Computed values

Q: What does GAM give for a Ga3NPSb(0 1 0) slab [Cm] (7.5 Å film)?
A: The calculated minimum vertical band gap is 1.358 eV.